| Compound | Space group | Case | Theory | Result |
|---|---|---|---|---|
| (100) ZnNbO₃F surface | C2/m | top layer O, then Zn | r2SCAN | change in distance of the outermost O atoms from the slab midplane on relaxation -0.03 Å |
| Sr$_{3}$Mg$_{2}$In(0001) surface | P-3m1, no. 164 | terminated by half a plane of Mg, with Sr and Mg beneath | r2SCAN | change in distance of the outermost Mg atoms from the slab midplane on relaxation -0.51 Å |
| BaCr(PO$_{4}$)$_{2}$(001) surface | C2/m, no. 12 | terminated by half a plane of Ba, with O beneath | r2SCAN | change in distance of the outermost Ba atoms from the slab midplane on relaxation -0.37 Å |
| A15 Mo3Ga | Pm-3n | (211) surface, ending in Mo over MoGa | r2SCAN | change in distance of the outermost Mo atoms from the slab midplane on relaxation -0.25 Å |
| Bi$_{2}$InCrO$_{6}$(010) surface | P2$_{1}$/c, no. 14 | O-terminated, with O and BiO beneath | r2SCAN+U | change in distance of the outermost O atoms from the slab midplane on relaxation -0.23 Å |
| CaNiGa$_{2}$(100) surface | Cmcm, no. 63 | CaNiGa$_{2}$-terminated, with CaNiGa$_{2}$ beneath | r2SCAN | change in distance of the outermost Ca atoms from the slab midplane on relaxation -0.02 Å; change in distance of the outermost Ni atoms from the slab midplane on relaxation -0.14 Å; change in distance of the outermost Ga atoms from the slab midplane on relaxation 0.04 Å |
| Co$_{3}$GaGe$_{2}$(10-11) surface | P6/mmm, no. 191 | terminated by half a plane of CoGa, with Ge beneath | r2SCAN | change in distance of the outermost Co atoms from the slab midplane on relaxation -0.09 Å; change in distance of the outermost Ga atoms from the slab midplane on relaxation 0.02 Å |
| Y$_{3}$TaO$_{7}$(011) surface | Cmcm, no. 63 | O-terminated, with 2 O beneath | r2SCAN | change in distance of the outermost O atoms from the slab midplane on relaxation 0.01 Å |
| Al$_{4}$SnO$_{7}$(100) surface | Pmn2$_{1}$, no. 31 | terminated by half a plane of SnO, with AlO beneath | r2SCAN | change in distance of the outermost Sn atoms from the slab midplane on relaxation -0.07 Å; change in distance of the outermost O atoms from the slab midplane on relaxation -0.03 Å |
| PuGa$_{2}$(10-10) surface | P6/mmm, no. 191 | Ga-terminated, with Pu beneath | r2SCAN | change in distance of the outermost Ga atoms from the slab midplane on relaxation 0.05 Å |
| LaMnSiN(001) surface | P4/nmm, no. 129 | N-terminated, with La beneath | r2SCAN | change in distance of the outermost N atoms from the slab midplane on relaxation -0.03 Å |
| SrZn11 | I41/amd | (110) surface, ending in half a plane of SrZn over 2 Zn | r2SCAN | change in distance of the outermost Sr atoms from the slab midplane on relaxation -0.02 Å; change in distance of the outermost Zn atoms from the slab midplane on relaxation -0.28 Å |
| Ca$_{2}$Ge$_{7}$O$_{16}$(100) surface | P-4b2, no. 117 | O-terminated, with O and Ge beneath | r2SCAN | change in distance of the outermost O atoms from the slab midplane on relaxation 0.07 Å |
| Bi3In5S12 | C2/m | (100) surface, ending in S over S and In | r2SCAN | change in distance of the outermost S atoms from the slab midplane on relaxation 0.05 Å |
| Li$_{3}$Ga(BO$_{3}$)$_{2}$(100) surface | P-1, no. 2 | O-terminated, with Li$_{2}$B, O and O beneath | r2SCAN | change in distance of the outermost O atoms from the slab midplane on relaxation -0.32 Å |
| MgCdSe$_{2}$(11-20) surface | R3m, no. 160 | MgCdSe$_{2}$-terminated, with MgCdSe$_{2}$ beneath | r2SCAN+rVV10 | change in distance of the outermost Cd atoms from the slab midplane on relaxation -0.46 Å; change in distance of the outermost Mg atoms from the slab midplane on relaxation -0.48 Å |
| HoGa$_{2}$ (holmium digallide) | P6/mmm, no. 191 | (10-10) slab, Ga-terminated, with Ho beneath | r2SCAN | change in distance of the outermost Ga atoms from the slab midplane on relaxation 0.16 Å |
| Y$_{2}$O$_{2}$(O$_{2}$) | C2/m, no. 12 | (001) slab, O-terminated, with Y beneath | r2SCAN | change in distance of the outermost O atoms from the slab midplane on relaxation 0.00 Å |
| CaCu5-type YFe$_{5}$(10-11) surface | - | terminated by half a plane of Fe, with Fe and YFe$_{2}$ beneath | r2SCAN | change in distance of the outermost Fe atoms from the slab midplane on relaxation -0.15 Å |
| B2 MnNi(110) surface | - | MnNi-terminated, with MnNi beneath | r2SCAN | change in distance of the outermost Mn atoms from the slab midplane on relaxation 0.05 Å; change in distance of the outermost Ni atoms from the slab midplane on relaxation -0.17 Å |
| BeCN$_{2}$(310) surface | I-42d, no. 122 | Be-terminated, with N beneath | r2SCAN | change in distance of the outermost Be atoms from the slab midplane on relaxation -0.71 Å |
| Ga$_{7}$Te$_{10}$(01-12) surface | R32, no. 155 | Ga-terminated, with Ga and Te beneath | r2SCAN+rVV10 | change in distance of the outermost Ga atoms from the slab midplane on relaxation -0.68 Å |
| SrCu2S2 | Pnma | (210) surface, ending in Cu over Cu and Sr | r2SCAN | change in distance of the outermost Cu atoms from the slab midplane on relaxation -0.60 Å |
| CaCuBi | P63/mmc | (10-10) surface, ending in half a plane of Ca over CuBi | r2SCAN+rVV10 | change in distance of the outermost Ca atoms from the slab midplane on relaxation -0.35 Å |
| Mg$_{4}$CdS$_{5}$(1110) surface | I-4m2, no. 119 | Mg$_{4}$CdS$_{5}$-terminated, with Mg$_{4}$CdS$_{5}$ beneath | r2SCAN | change in distance of the outermost S atoms from the slab midplane on relaxation 0.09 Å; change in distance of the outermost Mg atoms from the slab midplane on relaxation -0.37 Å; change in distance of the outermost Cd atoms from the slab midplane on relaxation -0.39 Å |
| WMo2Al | Ama2 | (100) surface, ending in half a plane of Mo over WMoAl | r2SCAN | change in distance of the outermost Mo atoms from the slab midplane on relaxation -0.15 Å |
| Co(C$_{4}$H$_{6}$N$_{8}$)(N$_{3}$)$_{2}$(01-1) surface | P-1, no. 2 | HN$_{3}$-terminated, with CHN$_{3}$ beneath | r2SCAN+rVV10 | change in distance of the outermost N atoms from the slab midplane on relaxation -0.07 Å; change in distance of the outermost H atoms from the slab midplane on relaxation 0.10 Å |
| MnSc$_{2}$TeO$_{8}$(010) surface | Cmmm, no. 65 | terminated by 2 O, with MnSc$_{2}$TeO$_{4}$ beneath | r2SCAN+U | change in distance of the outermost O atoms from the slab midplane on relaxation 0.05 Å |
| Ruddlesden-Popper K$_{3}$Zn$_{2}$F$_{7}$(101) surface | - | terminated by half a plane of F, with ZnF, F and K beneath | r2SCAN | change in distance of the outermost F atoms from the slab midplane on relaxation 0.04 Å |
| LiCaGaN$_{2}$(010) surface | P2$_{1}$/c, no. 14 | CaGaN-terminated, with LiN beneath | r2SCAN | change in distance of the outermost Ca atoms from the slab midplane on relaxation -0.04 Å; change in distance of the outermost N atoms from the slab midplane on relaxation -0.11 Å; change in distance of the outermost Ga atoms from the slab midplane on relaxation -0.26 Å |
| GdPdSb(10-10) surface | P6$_{3}$mc, no. 186 | PdSb-terminated, with 2 Gd beneath | r2SCAN | change in distance of the outermost Pd atoms from the slab midplane on relaxation -0.23 Å; change in distance of the outermost Sb atoms from the slab midplane on relaxation 0.04 Å |
| C$_{2}$H$_{7}$GdO$_{8}$S(010) surface | P-1, no. 2 | terminated by H (out of HO), with C (out of CH$_{2}$O), H$_{2}$O (out of CH$_{2}$O), H, C, O (out of HO) and H beneath | r2SCAN+rVV10 | change in distance of the outermost H atoms from the slab midplane on relaxation 0.16 Å |